Simulation summary

* subsurface C_i in ScSi(010) (Sc termination), axes c < a < b, 1.7 C atoms/nm², most stable site within 2.15 Å below the surface: rev-vdW-DF2 (remark: a host atom moved far off its site) frequency ν of the softest of the three localized C modes with the host held fixed 226 1/cm, second lowest of the three C normal-mode frequencies in a rigid host 399 1/cm, C local vibrational mode (LVM) frequency, highest of three, host frozen 466 1/cm